{"formula": "bare Rh(111)", "case": "O atom (bonded to H and Si, and to Rh of the surface) of intact adsorbed SiMe3(OH), coverage 1.01 per nm²", "xc": "RPBE ΔSCF on r2SCAN+rVV10 geometries", "remark": "not checked against measurements", "core-level O 1s binding-energy shift (relative to O bonded to H and Si in gaseous SiMe3(OH), after adding the adsorbate-free surface's work function) [eV]": -0.83}
{"formula": "near-interfacial Si_i defect in a SiO2/Si3N4 stack", "case": "6.6 Å from interface 2 on the amorphous Si3N4 side, 4 N neighbours at q = +4, 1 H, 2 N and 1 Si neighbours at q = -2", "xc": "TASK", "remark": "one site in one model; one charge is only metastable; the glass itself may hold the carrier; its rebonding leaves an atom further out short of a bond; the defect moves or rebonds away from this site; not converged with the cell's size; the same calculation in HSE06 missed its lab check", "transition level above valence band of amorphous Si3N4 (+3/+2) [eV]": -0.31}
{"formula": "V_Ga near the interface of Al2O3 with the (110) face of In0.5Ga0.5As", "case": "in In0.5Ga0.5As, 9.1 Å off interface 2, lower face (110) of In0.5Ga0.5As against Al2O3, bonded to 4 As", "xc": "DFT-HSE06", "remark": "one site in one model; this method missed its lab check", "isotropic As-75 hyperfine coupling of the atom with the most spin (charge state -1) [MHz]": 142.5}
{"formula": "zinc-blende GaSb", "sg": "F-43m", "case": "Ga on Sb's site next to Te on Sb's site, charge -1, atom: Te with 4 Ga at 2.73 to 2.85 Å, part of the defect", "xc": "PBEsol ΔSCF on r2SCAN geometries", "remark": "such values missed their lab check, which had only other elements; one k-point can split like atoms by about 0.3 eV; less sure, as charge may have moved towards the hole", "core-level Te 3d binding-energy shift (relative to Te on Sb's site at charge +1) [eV]": -0.44}
{"formula": "amorphous In-Ga-Zn oxide (In:Ga:Zn = 3:2:1)", "case": "In atom (with a share of the trapped electrons; neighbours O at 2.14, 2.15, 2.18, 2.24 and 2.39 Å; nearest metal In at 3.11 Å; 1.97 Å from the defect) at an O vacancy with one H 2.8 Å away (charge -1; as H on metal; the missing O was bonded to 4 In; the metals nearest to the vacant site are In at 1.7 Å, In at 2.0 Å, In at 2.2 Å, In at 2.4 Å and Ga at 3.4 Å)", "xc": "HSE06 on r2SCAN geometries", "remark": "such values missed their lab check, which had only other elements; a learned potential made the glass; it may ionize in a larger cell; metals trap two of the electrons, and in HSE06 such forms are almost never as stable as charge +1; the sign means little, as η is near 1", "quadrupole coupling C_Q of ¹¹⁵In [MHz]": -180, "field-gradient asymmetry η": 0.88}
{"formula": "fluorite CaF2", "case": "lanthanum–sodium complex (LaCa–NaCa), energetically preferred configuration in each charge state", "xc": "DFT-r2SCAN", "remark": "not checked against measurements", "relaxation volume (charge -1, Fermi level at the valence band top) [Å³]": 15.8, "relaxation volume (charge -1, Fermi level at the conduction band bottom) [Å³]": 5.0}
{"formula": "gas-phase oxidative addition of H2O to Cu(acac) giving CuH(acac)(OH)", "case": "acac: acetylacetonate", "xc": "PBE0-D3(BJ)//ωB97X-D3(BJ)", "remark": "the same calculation in ωB97M-V missed its lab check on activation energies", "activation enthalpy at 298 K (from separated reactants, singlet path) [kJ/mol]": 94.8}
{"formula": "reaction AlH3(N(CH3)3)* → AlH2(N(CH3)3)* + H* on Al/Ni-terminated NiAl(110) precovered with 3.0 (EtCp) per nm²", "case": "cell cross-section 1.64 nm^2", "xc": "optB88-vdW//rev-vdW-DF2", "remark": "the same calculation in rev-vdW-DF2 missed its lab check on clean surfaces' barriers", "activation barrier from the adsorbed reactant [eV]": 0.12}
{"formula": "a-InGaO (In:Ga = 1:5)", "case": "O atom (bonded to 1 In and 2 Ga; 2.80 Å from the defect) at interstitial H (charge -1; as H on metal; nearest metals Ga at 1.6 Å, In at 2.3 Å, Ga at 3.0 Å, In at 3.1 Å and Ga at 3.2 Å)", "xc": "LAK on r2SCAN geometries", "remark": "such values missed their lab check; a learned potential made the glass; usually not the lowest form at this charge", "quadrupole coupling C_Q of ¹⁷O [MHz]": 5.50}
{"formula": "Pmc21 MgZnO2 doped with 1.3×10^21 cm^-3 Si on Zn sites (6.25% substitution)", "case": "atomically ordered alloy, neutral dopants on a regular lattice, r2SCAN cell of the dopant-free crystal, SOC off", "xc": "DFT-r2SCAN", "remark": "the same calculation in HSE06 missed its lab check", "calculated change in the band gap on doping (between the host-like band edges) [eV]": -0.123}
{"formula": "AlCl2(H2O)–NH2 + H2O (aqueous Al–N cleavage, AlN cluster model)", "case": "hydrolytic cleavage in neat water with 3 additional explicit waters", "xc": "ωB97M-V/SMD//B3LYP-D4", "remark": "this method missed its lab check; the metal has fewer neighbors than in many solids, so may react far more easily than its film; the metal may hold too few waters; ωB97M-V's barriers on metals are below measured ones", "gas-phase electronic part of the Gibbs energy barrier at 25 °C [kJ/mol]": 32.7, "continuum solvation part of the Gibbs energy barrier at 25 °C [kJ/mol]": 26.4, "zero-point part of the Gibbs energy barrier at 25 °C [kJ/mol]": -11.4, "thermal enthalpy part of the Gibbs energy barrier at 25 °C [kJ/mol]": 3.8, "entropic (-TΔS) part of the Gibbs energy barrier at 25 °C [kJ/mol]": -13.3}
{"formula": "fluorinated monoclinic ZrO2(-111), with 18.0 F per nm²", "case": "band of the antisymmetric Zr-F stretch of F bonded to three Zr (mixed with the Zr-F stretch of F bonded to two Zr; one mode per cell), supercell cross-section 1.3 nm²", "xc": "DFT-PBEsol", "mean length of the stretching bonds [Å]": 2.080}
{"formula": "In on Ta's site in amorphous Ta39Al14N47", "case": "mean over sites", "xc": "DFT-r2SCAN", "remark": "not checked against measurements; a learned potential made the glass; some hops don't start from their lowest state; sites were chosen for an easy hop of the host's atom", "binding energy to a neighbouring Ta vacancy (positive if they attract) [eV]": 0.00, "barrier to hop into a neighbouring Ta vacancy [eV]": 0.24, "activation energy of the vacancy hop relative to Ta's own (barrier difference less binding) [eV]": -1.45}
{"formula": "H-passivated Si(100)-2×1 surface made up of H–Si–Si–H dimers", "case": "band of the C-C stretch of CH bonded to two C (mixed with the bend of CH bonded to two C; the highest in wavenumber of 3 such; one mode per cell) at the reacting site after the step Si-H* + CoCp2 → Si-C5H5* + CoH(C5H5), supercell cross-section 1.2 nm²", "xc": "DFT-PBEsol", "remark": "not checked against measurements; the product may have lower forms; rough, from few k-points", "infrared intensity (per cell, summed over both in-plane directions) [km/mol]": 3.2}
{"formula": "a-GaZnO (Ga:Zn = 1:1)", "case": "Zn atom (bonded to 5 O; 3.07 Å from the defect) at interstitial H (charge -1; as H on metal; nearest metals Zn at 1.7 Å, Zn at 1.7 Å, Zn at 2.8 Å, Zn at 3.1 Å and Ga at 3.2 Å)", "xc": "DFT-r2SCAN", "remark": "not checked against measurements; a learned potential made the glass; usually not the lowest form at this charge; without the cell's charged background, about 0.2 eV higher per unit of positive charge; with the core hole its sign may differ", "initial-state Zn 1s binding-energy shift (relative to its element's mean in the defect-free film) [eV]": -0.11, "initial-state Zn 1s binding-energy shift (relative to the same atom without the defect) [eV]": -0.12}
{"formula": "BN in the cubic F-43m structure with 3.12% of the N atoms replaced by O (2.7×10²¹ cm⁻³)", "case": "neutral dopants in a periodic supercell, undoped r2SCAN lattice parameters, without SOC", "xc": "LAK on r2SCAN geometries", "remark": "not checked against measurements", "shift of the valence band edge on doping (aligned at the host's cores) [eV]": -0.121, "spectral weight kept by the valence band edge [%]": 99, "share of the valence band edge on O [%]": 1.7, "shift of the conduction band edge on doping (aligned at the host's cores) [eV]": -0.161, "spectral weight kept by the conduction band edge [%]": 97, "share of the conduction band edge on O [%]": 2.4}